We ran HSE06+D3(BJ) on a Pb-for-Sb substitution (PbSb) in monoclinic SbAs3Te6 [#11] (1-in-4 replacement) and found that its computed largest gap near E_F is 0.690 eV and its computed electronic gap between occupied and empty levels is 0.000 eV.